Calculated properties

According to B2GP-PLYP-D3(BJ)//ωB97X-D3(BJ), the gas-phase DEA reaction ZnHBr + e⁻ → ZnH⁻ + Br (remark: not checked against measurements) has a thermochemical threshold energy at 0 K of 3.31 eV.
At the PBE0-D3(BJ)//ωB97X-D3(BJ) level, the gas-phase ion-pair formation e⁻ + AlH(vinyl) → AlH⁺ + C2H3⁻ + e⁻ (remark: not checked against measurements) shows a thermochemical threshold energy at 0 K of 10.02 eV.